DFT results

compound	system	theory	remark	longitudinal sound speed along c at open circuit [km/s]
wurtzite Al0.75Sc0.25N doped with 16.7% Y on the cation sites	(0001) film at +3% biaxial strain, one quasi-random Al28Sc12Y8N48 cell	r²SCAN	not checked against measurements	7.85